DFT results

La₄RhIn₁₂ [Im-3m, no. 229] by r2SCAN -> single-crystal elastic constant C11 115 GPa, single-crystal elastic constant C12 37.4 GPa, single-crystal elastic constant C44 41.0 GPa
C14H20CoN10O8 [P-1] by r2SCAN+rVV10 -> single-crystal elastic constant C44 22.3 GPa, single-crystal elastic constant C55 7.3 GPa, single-crystal elastic constant C66 2.7 GPa, single-crystal elastic constant C14 -2.9 GPa, single-crystal elastic constant C15 -4.2 GPa, single-crystal elastic constant C16 3.9 GPa
SiSe [C2, no. 5] by r2SCAN+rVV10 -> single-crystal elastic constant C44 2.6 GPa, single-crystal elastic constant C55 17.9 GPa, single-crystal elastic constant C66 11.7 GPa, single-crystal elastic constant C15 -3.9 GPa, single-crystal elastic constant C25 1.3 GPa, single-crystal elastic constant C35 -0.1 GPa
Ti(IO3)4 [P-1] by r2SCAN -> single-crystal elastic constant C11 80.9 GPa, single-crystal elastic constant C12 24.8 GPa, single-crystal elastic constant C13 18.7 GPa, single-crystal elastic constant C22 36.5 GPa, single-crystal elastic constant C23 13.0 GPa, single-crystal elastic constant C33 47.0 GPa
FeAl₃ [Cmcm, no. 63] by r2SCAN -> single-crystal elastic constant C11 222 GPa, single-crystal elastic constant C12 74.8 GPa, single-crystal elastic constant C13 31.9 GPa, single-crystal elastic constant C22 262 GPa, single-crystal elastic constant C23 41.9 GPa, single-crystal elastic constant C33 276 GPa
PbPd(IO3)4 [P1] by r2SCAN -> single-crystal elastic constant C11 36.1 GPa, single-crystal elastic constant C12 9.4 GPa, single-crystal elastic constant C13 16.9 GPa, single-crystal elastic constant C22 63.5 GPa, single-crystal elastic constant C23 13.1 GPa, single-crystal elastic constant C33 75.7 GPa
CaNbSi2O7 [C2] by r2SCAN -> single-crystal elastic constant C46 25.4 GPa
Mg₄ZrN₄ [P-1, no. 2] by r2SCAN -> single-crystal elastic constant C45 22.4 GPa, single-crystal elastic constant C46 5.0 GPa, single-crystal elastic constant C56 0.0 GPa